First-principles data

| compound | space group | case | method | remark | result |
|---|---|---|---|---|---|
| a-InGaZnO4 (cooling rate 3 K/ps) | - | Ga atom (bonded to 5 O; 3.72 Å from the defect) at interstitial H (charge +1; as a hydroxyl; nearest metals Zn at 2.4 Å, Zn at 2.4 Å, In at 2.5 Å, Ga at 2.6 Å and Ga at 2.9 Å) | HSE06 on r2SCAN geometries | such values missed their lab check; a learned potential made the glass; includes a lasting rearrangement of the glass | C_Q(⁷¹Ga) -7.6 MHz |
| TiN(111) with a mixed O/OH termination (O:OH = 2:1) filling all sites of the next N layer | - | O atom (bonded to H and C; accepting an H bond from O, donating an H bond to O) of intact adsorbed hexafluoroacetylacetone (enol), 1.08 nm⁻² coverage | PBEsol ΔSCF on r2SCAN+rVV10 geometries | not checked against measurements; an idealized termination; a bond of the surface opens | core-level O 1s binding-energy shift (relative to O bonded to H and C in gaseous Hhfac, after adding the adsorbate-free surface's work function) -3.34 eV |
| reaction Al(hfac)Cl2* → AlCl2* + hfac* on Al-terminated θ-CuAl2(001) | - | hfac: hexafluoroacetylacetonate | rev-vdW-DF2 | this method puts whole depositions too far uphill; the surface itself rearranges | reaction energy relative to isolated adsorbed species, without coadsorbate interactions -0.08 eV |
| transition state in the aqueous cleavage of the Si-Si bond of Si(OH)3-SiH3 (a cluster model of silicon) by HF | - | no further explicit waters, etchant at 1 mol/L, direct path with no adduct; at this point: Si-F forms, Si-Si breaks and H transfer | ωB97M-V/SMD//B3LYP-D4 | - | Si-Si Wiberg bond order (bond to the leaving group) 0.36; IAO charge on the central Si atom 1.77 e; net atomic charge of the leaving Si from IAO population analysis 0.51 e; Si-F WBO (bond being formed) 0.15 |
| amorphous In-Ga-Zn oxide (In:Ga:Zn = 1:3:6) | - | In atom (bonded to 6 O; 2.63 Å from the defect) at interstitial H (charge +1; as a hydroxyl; nearest metals Zn at 2.5 Å, Zn at 2.5 Å, Zn at 2.5 Å, In at 2.6 Å and Zn at 3.1 Å) | r2SCAN | such values missed their lab check, which had only other elements; a learned potential made the glass | nuclear quadrupole interaction constant C_Q(¹¹⁵In) -184 MHz; asymmetry parameter η of the electric field gradient tensor 0.64 |
| one excess Ru atom in amorphous carbon hydrogenated to 36 at.% H | - | charge state q = 0, lowest-energy site per supercell, averaged over supercells | HSE06 on r2SCAN geometries | not checked against measurements; the glass is a bond-switching model; the glass settled further in some cells | incorporation energy relative to an isolated Ru atom -2.95 eV |
| dried amorphous SiO2, with strained, exposed Si and 1.4 free OH per nm² | - | reaction O-H* + SiMe3(NMe2) → O-SiMe3* + HNMe2 (first ligand exchange), surface cell area 1.45 nm² | HSE06-D3(BJ)//r2SCAN+rVV10 | not checked against measurements; one patch of a glass that a learned potential made | ΔE_rxn from the separated reactants to the separated products -1.11 eV; reaction energy to the adsorbed product state, referenced to the separated reactants, before desorption -1.60 eV; desorption energy of the gaseous product 0.49 eV |
| one F atom replacing one Al atom 1.1 Å under the Al-terminated (110) face of Al3Ti | - | relaxed F position: off-site | BEEF-vdW on rescaled rev-vdW-DF2 geometries | the same calculation in rev-vdW-DF2 missed its lab check on pure metals | substitution energy ΔE_sub (F source: HF gas minus 0.5 H2, Al sink: solid Al) 0.64 eV; segregation energy E_seg with respect to the same type of site at a depth of 4.0 Å (negative if this site is favoured) -1.10 eV |
| 3R-MoS2 | R3m | interstitial Cr | r2SCAN+rVV10 with HSE06 band edges | a lower state may be missing; a further charge may be stable | lowest value of q among the stable charge states 0.00 e |
| wurtzite-type AlN with indium substituted on 16.7% of the cation sites | - | (0001) film, +1% epitaxial strain, one Al40In8N48 SQS supercell | PBEsol | the same calculation in r2SCAN+rVV10 missed its lab check | piezoelectric coupling coefficient k_t^2 7.8 % |
| gas-phase reaction AlH2(NEt2) → AlH(NEt2) + H | - | - | PBE0-D3(BJ) | - | r(Al-H), leaving ligand, reactant geometry 1.584 angstrom; total WMBO to the leaving ligand 0.92; relaxed stretching force constant of the bond being broken 211 N/m; atoms-in-molecules (AIM) charge on the leaving ligand in the reactant -0.74 e; electronic dissociation energy to unrelaxed fragments 353 kJ/mol |
| substitutional Ti on the Hf site in freestanding 1T-HfSe2 monolayer | - | - | rev-vdW-DF2 | - | favored charge state with the Fermi energy at the gap centre 0.00 e |